Compound, Case, Theory, Remark, Energy difference between substitutional S and the most stable state of S there [eV], Energy difference between the substitutional S–vacancy pair on Cu sites and the most stable state of S there [eV], "ΔE_int for S (interstitial or interstitialcy, relative to the most stable S state there) [eV]"
S diffusion along the coincidence interface of Cu(111) with Ru(0001), "13:12 surface unit cells, twist angle 16.1°, in-plane strain in Ru of -2.7% and -2.7%", RPBE, the same calculation in r2SCAN missed its lab check; an idealized interface, 0.00, 0.21, 0.40